DFT results

Crystal & Symmetry & Method & Result \\
\hline
ZrRhIrSn & F-43m, cubic & DFT-r2SCAN & states at the Fermi level per eV per atom of its element (Zr 4d) 0.18; states at the Fermi level per eV per atom of its element (Rh 4d) 0.44; states at the Fermi level per eV per atom of its element (Ir 5d) 0.37; states at the Fermi level per eV per atom of its element (Sn 5s) 0.029; states at the Fermi level per eV per atom of its element (Sn 5p) 0.16 \\
Sr3Pd2Au2Si4 & Immm, orthorhombic & DFT-r2SCAN & mean Bader charge (Sr) 1.42 e; mean Bader charge (Pd) -0.81 e; mean Bader charge (Au) -1.25 e; mean Bader charge (Si) -0.03 e \\
LaCuO3 & Ama2, orthorhombic & DFT-r2SCAN & bulk modulus 126 GPa \\
Ca2Pd4Ga3Ge & P-4m2 & DFT-r2SCAN & resistivity times mean free path along worst axis 24.5 ×10⁻¹⁶ Ω m² \\
U2Cm3O10 & Cm, monoclinic & r2SCAN+U & effective density of valence states at 300 K 5.8e+19 per cm³; distance to the next valence band of its spin 0.41 eV; distance to the valence top of the other spin 0.25 eV \\
(NO)(IF5)(NO3) & P-1, triclinic & r2SCAN+rVV10 shifted to the HSE06 gap & onset of direct absorption at 1 per μm 3.29 eV; calculated onset above band gap 0.03 eV; onset of direct absorption at 10 per μm 3.32 eV; direct absorption at 589 nm 0.00 per μm; efficiency of an ideal solar cell 0.5 μm thick by direct absorption 2.3 % \\
Au4SiP8 & I41/a, tetragonal & DFT-r2SCAN & elastic constant (C16) -3.1 GPa \\
ordered LiMgRhIn0.5Ga0.5 & P-4m2, tetragonal & DFT-r2SCAN & nearest neighbours (Mg–Rh) 2.65 Å; nearest neighbours (Rh–Ga) 2.65 Å; nearest neighbours (Li–Mg) 2.66 Å; nearest neighbours (Li–In) 2.77 Å \\